DFT results

Q: What does HSE06-D3(BJ)//r2SCAN+rVV10 give for the etch step (*Si)2(*SiF)SiF + ClF(g) → (*Si)2SiF2 + *SiClF (ClF breaking the Si-Si dimer bond) on F/Si(100)-(2×1) with F-Si-Si-F dimers (supercell cross-section 1.18 nm²) (remark: its k-points omit Γ, so the gap may be too wide; the molecule's second half may instead land elsewhere or escape)?
A: The calculated bandgap of the thin slab with surface states in the adsorbed-product configuration is 1.91 eV.

Q: What does HSE06-D3(BJ)//r2SCAN+rVV10 give for the reaction O-WCl5* + NH3 → O-WCl4(NH2)* + HCl (co-reactant's ligand exchange; following O-H* + WCl6 → O-WCl5* + HCl; the grafted W is bonded to one O of the surface) on α-cristobalite SiO2(101) with 4.9 single silanols per nm² (1.63 nm² cell)?
A: The calculated energy gap of the unreacted thin slab including surface states is 3.14 eV, the E_HOMO − E_vac of the slab before the reaction step is -8.95 eV, the lowest unoccupied orbital energy of the unreacted slab on the vacuum scale is -5.81 eV, the calculated E_gap (thin slab, incl. surface states, after reaction, any gas product removed) is 3.37 eV, the ε_HOMO of the product slab relative to the vacuum level after removal of any volatile product is -8.35 eV and the lowest unoccupied orbital energy of the slab on the vacuum scale after the step, once any gaseous product has left is -4.98 eV.

Q: What does HSE06-D3(BJ)//r2SCAN+rVV10 give for the reaction O-Si(OEt)3* + H2O → O-Si(OH)(OEt)2* + EtOH (co-reactant's ligand exchange; following O-H* + Si(OEt)4 → O-Si(OEt)3* + EtOH; the grafted Si is bonded to one O of the surface) on hydroxylated α-Al2O3(0001), with 15.3 bridging OH per nm² (1.37 nm² cell)?
A: The calculated energy gap of the unreacted thin slab including surface states is 5.47 eV, the E_HOMO − E_vac of the slab before the reaction step is -6.05 eV, the lowest unoccupied orbital energy of the unreacted slab on the vacuum scale is -0.58 eV, the calculated gap between the highest occupied and lowest unoccupied levels of the thin slab at the transition state (surface states included) is 5.77 eV, the calculated E_gap (thin slab, incl. surface states, after reaction, any gas product removed) is 5.63 eV and the ε_HOMO of the product slab relative to the vacuum level after removal of any volatile product is -6.33 eV.

Task: estimate the HSE06-D3(BJ)//r2SCAN+rVV10 result for the etch step *Zr + *OH + HF(g) + HF(g) → *Zr-F + HF(g) + H2O(g) (HF turning OH into H2O, with a second HF as the proton's relay) on monoclinic ZrO2(-111) hydroxylated with 2.3 terminal and 2.3 bridging OH plus 2.3 H2O per nm² (supercell cross-section 1.33 nm²).
Answer: calculated E_gap (thin slab, incl. surface states, before reaction) 5.58 eV, E_HOMO − E_vac of the slab before reaction -7.37 eV, slab conduction band minimum (CBM) including surface states, relative to vacuum, before reaction -1.79 eV, calculated gap between the highest occupied and lowest unoccupied levels of the thin slab, surface states included, after the step and loss of any gaseous product 5.57 eV, position of the slab's highest occupied electronic level after the step and loss of any gaseous product (vacuum level set to zero) -7.50 eV and lowest unoccupied orbital energy ε_LUMO of the slab relative to E_vac (post-step, any volatile product removed) -1.93 eV

Task: estimate the HSE06-D3(BJ)//r2SCAN+rVV10 result for the etch step (*Si)SiCl3 → *SiCl + SiCl2(g) (SiCl2 leaving; once the site has reacted with 2 HCl) on (2×1) Si0.5Ge0.5(100) with one chlorine atom chemisorbed on each atom of the surface dimers (the Si atom with initial neighbours Cl 2.04 Å, Cl 2.04 Å, Cl 2.04 Å, Si 2.38 Å, cleaving both its 2.04 Å and its 2.38 Å bond, 1.22 nm² slab cell) (remark: includes the strain of a crowded layer; its k-points omit Γ, so the gap may be too wide; one random arrangement of the alloy).
Answer: calculated E_gap (thin slab, incl. surface states, before reaction) 2.07 eV, E_HOMO − E_vac of the slab before reaction -6.56 eV, slab conduction band minimum (CBM) including surface states, relative to vacuum, before reaction -4.49 eV and calculated gap between the highest occupied and lowest unoccupied levels of the thin slab at the TS, including surface states 2.00 eV

Q: What does HSE06-D3(BJ)//r2SCAN+rVV10 give for the reaction ZrCp(NMe2)3 → Zr(C5H5)(NMe2)2* + NMe2* (dissociative adsorption) on bare β-Si3N4(0001) (slab area 1.50 nm² per cell)?
A: The calculated energy gap of the unreacted thin slab including surface states is 3.77 eV, the E_HOMO − E_vac of the slab before the reaction step is -6.76 eV, the lowest unoccupied orbital energy of the unreacted slab on the vacuum scale is -2.99 eV, the calculated gap between the highest occupied and lowest unoccupied levels of the thin slab at the transition state (surface states included) is 2.00 eV and the calculated post-reaction bandgap of the thin slab with surface states included and the products still adsorbed is 2.47 eV.

Task: estimate the HSE06-D3(BJ)//r2SCAN+rVV10 result for the etch step (*Ge)2(*GeH)Ge• + COF2(g) → (*Ge)2(*GeH)GeF + COF(g) (the dangling bond taking F from COF2) on H/Ge(100)-(2×1) with H-Ge-Ge-H dimers (supercell cross-section 1.28 nm²) (remark: its k-points omit Γ, so the gap may be too wide).
Answer: calculated E_gap (thin slab, incl. surface states, before reaction) 1.08 eV, E_HOMO − E_vac of the slab before reaction -5.12 eV, slab conduction band minimum (CBM) including surface states, relative to vacuum, before reaction -4.04 eV, calculated gap between the highest occupied and lowest unoccupied levels of the thin slab at the TS, including surface states 1.03 eV, calculated gap between the highest occupied and lowest unoccupied levels of the thin slab, surface states included, after the step and loss of any gaseous product 1.75 eV and position of the slab's highest occupied electronic level after the step and loss of any gaseous product (vacuum level set to zero) -5.41 eV

Q: What does HSE06-D3(BJ)//r2SCAN+rVV10 give for a neutral S atom on Si's site in H-covered Si(001)-2×1, strained by −3.0% in its plane (2.22 nm² cell) (remark: a carrier lies partly on the slab's underside; its electronic state is in doubt; its k-points omit Γ, so the gap may be too wide)?
A: The calculated gap of the thin slab with its surface states (with S in the fourth atomic layer (under a dimer row)) is 0.31 eV, the highest occupied level of the slab (with S in the fourth atomic layer (under a dimer row), relative to vacuum) is -3.74 eV and the lowest unoccupied level of the slab (with S in the fourth atomic layer (under a dimer row), relative to vacuum) is -3.43 eV.

Task: estimate the HSE06-D3(BJ)//r2SCAN+rVV10 result for the reaction GaCl(g) → GaCl* (adsorption of a growth species) on clean GaP(110) (1.25 nm² cell) (remark: its k-points omit Γ, so the gap may be too wide).
Answer: calculated gap of the thin slab with its surface states before adsorption 2.34 eV, HOMO energy of the slab before adsorption vs. vacuum -6.03 eV, LUMO level of the slab before adsorption (vacuum level = 0) -3.69 eV, calculated gap of the adsorbate-covered slab, surface states included 2.28 eV, energy of the highest occupied slab level after adsorption, vacuum-referenced -5.87 eV and lowest unoccupied orbital energy of the slab–adsorbate system, relative to vacuum -3.59 eV

Task: estimate the HSE06-D3(BJ)//r2SCAN+rVV10 result for the etch step *Ta + *OH + HCl(g) + H2O(g) → *Ta-Cl + H2O(g) + H2O(g) (HCl turning OH into H2O, with H2O as the proton's relay) on Ta2O5 (amorphous, OH surface density 4.7/nm²) (initial-state d(Ta–O) = 1.90, 1.90, 1.90, 2.04, 2.09, 2.10 Å, 1.27 nm² surface cell) (remark: one patch of a glass that a learned potential made; the surface is metastable, as it has a lower form).
Answer: calculated E_gap (thin slab, incl. surface states, before reaction) 4.80 eV, E_HOMO − E_vac of the slab before reaction -7.42 eV, slab conduction band minimum (CBM) including surface states, relative to vacuum, before reaction -2.62 eV, calculated gap between the highest occupied and lowest unoccupied levels of the thin slab, surface states included, after the step and loss of any gaseous product 4.17 eV, position of the slab's highest occupied electronic level after the step and loss of any gaseous product (vacuum level set to zero) -7.38 eV and lowest unoccupied orbital energy ε_LUMO of the slab relative to E_vac (post-step, any volatile product removed) -3.21 eV

Task: estimate the HSE06-D3(BJ)//r2SCAN+rVV10 result for the reaction O-H* + O-SiH(NMe2)2* → (O)2SiH(NMe2)* + HNMe2 (later ligand exchange; following O-H* + SiH(NMe2)3 → O-SiH(NMe2)2* + HNMe2; the grafted Si is bonded to one O of the surface) on hydroxylated m-HfO2(-111) (2.3 terminal OH nm⁻², 2.3 bridging OH nm⁻²) (slab area 1.31 nm² per cell) (remark: other bonds change too).
Answer: calculated gap between the highest occupied and lowest unoccupied levels of the thin slab at the transition state (surface states included) 4.58 eV, calculated E_gap (thin slab, incl. surface states, after reaction, any gas product removed) 5.86 eV, ε_HOMO of the product slab relative to the vacuum level after removal of any volatile product -7.12 eV and lowest unoccupied orbital energy of the slab on the vacuum scale after the step, once any gaseous product has left -1.26 eV

Task: estimate the HSE06-D3(BJ)//r2SCAN+rVV10 result for the etch step *GaF2 + HF(g) → *GaF2-F + H (on 1 As), where F is shared with Ga (HF splitting its H-F bond; once the site has reacted with 2 HF) on clean (110) facet of GaAs (supercell cross-section 1.35 nm²) (remark: its k-points omit Γ, so the gap may be too wide).
Answer: calculated E_gap (thin slab, incl. surface states, before reaction) 2.09 eV, E_HOMO − E_vac of the slab before reaction -6.23 eV, slab conduction band minimum (CBM) including surface states, relative to vacuum, before reaction -4.15 eV and calculated bandgap of the thin slab with surface states in the adsorbed-product configuration 2.10 eV

Task: estimate the HSE06-D3(BJ)//r2SCAN+rVV10 result for the reaction O-H* + SiCl4 → O-SiCl3* + HCl (first ligand exchange) on hydroxylated wurtzite ZnO(0001), with 5.6 bridging OH per nm² (1.08 nm² cell) (remark: the polar slab has an unscreened field; the saddle covers only part of the step).
Answer: calculated gap between the highest occupied and lowest unoccupied levels of the thin slab at the transition state (surface states included) 2.91 eV